Simulation summary

When half-Heusler ScPtSb is calculated with PBEsol, the theoretical electronic band gap is 0.7 eV. When Ga3AlAs3Sb [R3m] (+3.6% shear strain between [0001] and [1-100]) is calculated with HSE06, the theoretical electronic band gap is 0.7 eV. We ran r2SCAN+D3(BJ) on BiSbOS2 [P4/nmm] (+3% biaxial strain in the (001) plane, other dimensions held) and found that its theoretical electronic band gap is 0.5 eV. We ran optB86b-vdW on ordered Mo0.5W0.5Si2 [Cmmm] and found that its theoretical electronic band gap is 0.0 eV. We ran GW (G₀W₀@HSE06) on In3GaP2As2 [Amm2] and found that its theoretical electronic band gap is 1.0 eV. When CaMg2Se3 [P-3m1] (on the lattice of CaMg2S3) is calculated with HSE06, the theoretical electronic band gap is 3.0 eV. We ran LDA on CuNiSb [P4/nmm] (on the lattice of RhNiSb) and found that its theoretical electronic band gap is 0.0 eV. When BiTlSe3 [R3m] is calculated with r2SCAN+rVV10, the theoretical electronic band gap is 0.4 eV. We ran optB88-vdW on K3NaN4Br2 [Cm] (on the lattice of K3NaN4Cl2) and found that its theoretical electronic band gap is 0.0 eV. When ordered GaAs0.25Sb0.75 [P-4m2] is calculated with TM, the theoretical electronic band gap is 0.3 eV. In the lab, GaAs0.25Sb0.75 (alloy, F-43m) shows a band gap of 0.68 eV (polycrystal, 300 K, optical). When AlB5N6 [P3m1] (+1.5% biaxial strain in the (0001) plane) is calculated with HSE06, the theoretical electronic band gap is 5.2 eV. When TiV2SiC4 [Pmm2] is calculated with M06-SX, the theoretical electronic band gap is 0.0 eV.